Calculated properties

PBE+D3 run on trigonal Ga2SeS [P-3m1], two-dimensional crystal, 1 ML (remark: doubtful) finished: ionization energy = 6.18 eV